Simulation summary

| Crystal | Symmetry | Theory | Result |
|---|---|---|---|
| AuVP2Se6 | P1 | r2SCAN+rVV10 | interlayer sliding barrier 1.92 meV/Å^2 |
| USnTe4 | Imm2 | r2SCAN+rVV10 | interlayer sliding barrier 3.65 meV/Å^2; sliding barrier ΔE_slide (larger value if there are two inequivalent gaps) 3.65 meV/Å^2 |
| FeTaTe3 | P2_1/m | r2SCAN+rVV10 | interlayer sliding barrier 4.29 meV/Å^2; sliding barrier ΔE_slide (larger value if there are two inequivalent gaps) 4.29 meV/Å^2 |
| vanadium(III) oxide bromide | Pmmn | r2SCAN+rVV10 | interlayer sliding barrier 4.13 meV/Å^2; sliding barrier ΔE_slide (larger value if there are two inequivalent gaps) 4.13 meV/Å^2 |
| 1T-chromium diselenide | - | optB88-vdW | interlayer sliding barrier 5.64 meV/Å^2; sliding barrier ΔE_slide (larger value if there are two inequivalent gaps) 5.64 meV/Å^2 |